Simulation summary

DFT (r2SCAN) run on TiSiP (space group No. 129) finished: bulk modulus = 144 GPa
r2SCAN+U run on MnSiF6 (space group No. 149) finished: maximum magnetic moment on an individual atom = 4.31 Bohr magnetons, μ_0M_s = 0.00 T, magnetic energy difference ΔE = E_other − E_FM (lowest-energy other order) = -1 meV per magnetic atom
r2SCAN+U fit to orders run on PbFeF7 (space group No. 12), transition: Néel finished: Curie-Weiss temperature from energy mapping = -153 K
r2SCAN+U run on MnSnCl4 (space group No. 43) finished: calculated energy gap = 3.27 eV
DFT-LDA run on Cs3NiCl5 (space group No. 140), compare: mixture finished: volume in the local-density approximation = 30.21 Å³ per atom, E_f (LDA) = -1.668 eV/atom
DFT (r2SCAN) run on Th3TlN (space group Pm-3m) finished: magnetization M = 0.00 Bohr magnetons per atom
DFT (PBE) run on cubic CdF2 finished: magnetization M = 0.00 Bohr magnetons per atom
hybrid DFT (HSE06) run on Cs2HgZnF6 (space group Fm-3m) finished: magnetization M = 0.00 Bohr magnetons per atom
r2SCAN+rVV10 run on RbKTe2 (space group No. 189) finished: magnetization M = 0.00 Bohr magnetons per atom
r2SCAN+U run on Pb2CrOsO6 (space group No. 123) finished: average volume per atom = 12.2 Å³ per atom
r2SCAN+U run on LiFeTiO4 (space group No. 74) finished: average volume per atom = 10.6 Å³ per atom
DFT (r2SCAN) run on Ra2YTaO6 (space group Fm-3m) finished: calculated direct gap E_g^dir = 4.06 eV
DFT (r2SCAN) run on K3Cu3MnF12 (space group P-1) finished: average volume per atom = 13.7 Å³ per atom
DFT (r2SCAN) run on NaAlO2 (space group I-42d) finished: calculated energy gap = 4.87 eV
hybrid DFT (HSE06) run on Sr3BN3 (space group No. 123) finished: calculated direct gap E_g^dir = 1.35 eV
r2SCAN+U+rVV10 run on AgFeOBr2 (space group P21/c) finished: ρ = 5.09 g/cc, energy relative to the most stable decomposition products = 87 meV/atom
r2SCAN+U run on Sr2Mn2O5 (space group No. 63) finished: magnetization M = 0.00 Bohr magnetons per atom
DFT (r2SCAN) run on KBa2Cd3Pb3 (space group P63/mcm) finished: ΔE_f = -0.44 eV/atom
r2SCANh run on BeIn2S4 (space group No. 227) finished: ΔE_f = -0.83 eV/atom
r2SCAN+rVV10 run on LaRhSi (space group P213) finished: bulk modulus = 109 GPa
DFT (r2SCAN) run on Cs2O2 (space group No. 71) finished: electronic contribution to the dielectric constant from r2SCAN = 2.97
r2SCAN+rVV10 with independent particles and HSE06's gap, at 2000 nm run on Na2Pd4Pt3S8 (space group Immm), gap: HSE06, wavelength: 2000, thickness: 500 finished: refractive index at a wavelength of 2000 nm = 3.29, Δn(2000 nm) = 0.907
r2SCAN+rVV10 run on Mn2MoCl7 (space group C2) finished: ΔE_f = -1.47 eV/atom
hybrid DFT (HSE06) run on AlPO4 (space group No. 4) finished: calculated direct gap E_g^dir = 7.37 eV, ρ = 2.12 g/cc, energy relative to the most stable decomposition products = -101 meV/atom; vs measured: AlPO4 (phase not stated): density 2.59 g/cm³ (298 K, hexagonal)